First-principles data

compound; theory; initial-state Fe-N bond length for the ligand that is lost [Å]; total Wiberg-Mayer bond order to the leaving ligand; reciprocal of the compliance constant of the bond that breaks [N/m]; Σq_Bader over the atoms of the leaving ligand, reactant state [e]; vertical electronic dissociation energy (unrelaxed fragments) [kJ mol⁻¹]
gas-phase reaction Fe(CO)4(N2) → Fe(CO)4 + N2; PBE0-D3(BJ); 1.877; 0.43; 181; -0.11; 135